Calculated properties

When a regular Si atom (as a self-trapping site) near the interface of monoclinic HfO2(001) on amorphous SiO2 (0.6 Å into the amorphous SiO2 from interface 1, at a site bonded to 4 O) is calculated with HISS (remark: one site in one model; the carrier is trapped on other atoms nearby; the same calculation in HSE06 missed its lab check), the height of the +2/0 charge-state transition level above the valence band maximum of monoclinic HfO$_{2}$ is 1.64 eV.